Computed values

DFT-r2SCAN gives PbSb2O6 in P-31m, No. 162 a formation energy per atom of -1.55 eV/atom.